Crystal  Space group  Case  Theory  Result
Al3 Ni5  Cmmm  Fe dopant on an Al site (next to 4 Al and 8 Ni), 1/12 substitution  r²SCAN  lattice constant a 6.630 Å; lattice constant b 7.366 Å; lattice constant c 3.707 Å; mean distance from the doped site to its 12 nearest neighbours 2.535 Å; change in volume per atom -0.209 %
Y2Sc5InN8  R3m  -  r²SCAN  lattice constant a 3.273 Å; lattice constant c 63.83 Å